PBEsol predicts that tetragonal Ga₃P₂Sb (I-4m2) (-4.5% (110) biaxial strain, out-of-plane dimension fixed) has an avg. NN distance r_NN of 2.350 angstrom, a shortest Ga–neighbor distance in the first coordination shell of 2.318 angstrom and a longest center-to-vertex distance in the Ga coordination polyhedron of 2.507 angstrom.

PBE+D3(BJ) predicts that trigonal ordered In₀.₇₅Ga₀.₂₅S (P3m1) has a volume of 25 Å³/atom.

PBE predicts that cubic LaZn (Pm-3m) has a compression modulus of 48 GPa.

PBE predicts that tetragonal AgDyO₂ (I4₁/amd) has a total magnetic moment per atom of 1.3 μB/atom.